PBEsol on rescaled r²SCAN geometries run on Ir (No. 225), vacancy-trapped hydrogen, H coordinated by 3 Ir finished: E_b of interstitial H to the vacancy (no ZPE, E_b > 0 for attraction) = 0.95 eV, H–vacancy binding energy (relative to interstitial H, positive for attraction, with r2SCAN ZPE correction) = 0.86 eV
r²SCAN run on WC (No. 187), one H atom captured by the C monovacancy, 6 W and 8 C around the hydrogen atom (remark: not checked against measurements) finished: E_b of interstitial H to the vacancy (no ZPE, E_b > 0 for attraction) = 0.25 eV, E_bind(H_i–vacancy) incl. ZPE (attraction positive) = 0.42 eV
PBEsol on rescaled r²SCAN geometries run on Re (No. 194), vacancy-trapped hydrogen, H coordinated by 3 Re finished: E_b of interstitial H to the vacancy (no ZPE, E_b > 0 for attraction) = 0.41 eV, H–vacancy binding energy (relative to interstitial H, positive for attraction, with r2SCAN ZPE correction) = 0.37 eV
RPBE run on Co (P63/mmc), H trapped at a vacancy, ferromagnetic, H next to 5 Co finished: E_b of interstitial H to the vacancy (no ZPE, E_b > 0 for attraction) = 0.20 eV, E_bind(H_i–vacancy) incl. ZPE (attraction positive) = 0.22 eV
RPBE on rescaled r²SCAN geometries run on IrAl (Pm-3m), H trapped at a vacancy of Al, H next to 2 Ir (remark: not checked against measurements; the real crystal is probably full of vacancies, unlike this ideal one) finished: E_b of interstitial H to the vacancy (no ZPE, E_b > 0 for attraction) = 0.84 eV, H–vacancy binding energy (relative to interstitial H, positive for attraction, with r2SCAN ZPE correction) = 0.86 eV
r²SCAN run on Al3Sc (Pm-3m), H trapped at a vacancy of Sc, H next to 4 Al and 1 Sc (remark: not checked against measurements) finished: E_b of interstitial H to the vacancy (no ZPE, E_b > 0 for attraction) = 0.15 eV, E_bind(H_i–vacancy) incl. ZPE (attraction positive) = 0.20 eV
RPBE on rescaled r²SCAN geometries run on Ni2Si (No. 62), one H atom captured by the Ni monovacancy, lowest-energy Ni site, H coordinated by 2 Ni and 1 Si (remark: not checked against measurements; includes the vacancy's move to another kind of site) finished: E_b of interstitial H to the vacancy (no ZPE, E_b > 0 for attraction) = 0.34 eV, H–vacancy binding energy (relative to interstitial H, positive for attraction, with r2SCAN ZPE correction) = 0.31 eV
PBEsol on rescaled r²SCAN geometries run on TiSi2 (No. 63), one H atom captured by the Si monovacancy, minimum-energy Si position, H coordination: 3 Ti + 3 Si (remark: not checked against measurements) finished: E_b of interstitial H to the vacancy (no ZPE, E_b > 0 for attraction) = 1.09 eV, H–vacancy binding energy (relative to interstitial H, positive for attraction, with r2SCAN ZPE correction) = 1.13 eV
RPBE on rescaled r²SCAN geometries run on V2AlC (P63/mmc), H trapped at a vacancy of C, H next to 6 V (remark: not checked against measurements) finished: E_b of interstitial H to the vacancy (no ZPE, E_b > 0 for attraction) = 1.14 eV, H–vacancy binding energy (relative to interstitial H, positive for attraction, with r2SCAN ZPE correction) = 1.14 eV
RPBE on rescaled r²SCAN geometries run on HfC (No. 225), one H atom captured by the C monovacancy, H coordinated by 6 Hf (remark: not checked against measurements) finished: E_b of interstitial H to the vacancy (no ZPE, E_b > 0 for attraction) = 1.59 eV, H–vacancy binding energy (relative to interstitial H, positive for attraction, with r2SCAN ZPE correction) = 1.76 eV
r²SCAN+rVV10 on rescaled r²SCAN geometries run on CuAl2 (No. 140), one H atom captured by the Cu monovacancy, H coordinated by 2 Al (remark: not checked against measurements; a site further from the vacancy may bind it more) finished: E_b of interstitial H to the vacancy (no ZPE, E_b > 0 for attraction) = 0.00 eV, H–vacancy binding energy (relative to interstitial H, positive for attraction, with r2SCAN ZPE correction) = -0.01 eV
r²SCAN run on TiN (Fm-3m), H trapped at a vacancy of Ti, H next to 1 N (remark: not checked against measurements) finished: E_b of interstitial H to the vacancy (no ZPE, E_b > 0 for attraction) = 1.84 eV, E_bind(H_i–vacancy) incl. ZPE (attraction positive) = 1.80 eV